| Crystal | Symmetry | Method | Remark | Formation enthalpy [eV per atom] |
|---|---|---|---|---|
| Ti3Ir2NiAl3 | #189 | HSE06 | doubtful: it includes the strain energy of another functional's geometry | -0.9 |
| ordered Cd0.2Zn0.8S0.8Se0.2 | #44 | r²SCAN | - | -0.9 |
| ZnPdCuSn | I-4m2 | LDA | - | -0.2 |
| IrCuZnGa | #119 | HSE06 | - | -0.3 |
| BaCuSiGe2 | I4mm | HSE06 | doubtful: it includes the strain energy of another functional's geometry | -0.3 |
| Hf4N | Pm-3m | LAK | - | -0.7 |
| CsPbBiF6 | #149 | r²SCAN | - | -2.6 |
| CaZnAl | #74 | SCAN+rVV10 | - | -0.3 |
| HfTiAu | #129 | MACE-MPA-0 (machine-learned potential) | - | -0.4 |
| Cu7Ge | #225 | BEEF-vdW | - | 0.0 |
| ScHf2Ir3 | #123 | r²SCAN | - | -1.0 |
| Hf4Nb4NiPd3 | I4mm | SevenNet-0 (machine-learned potential) | - | -0.4 |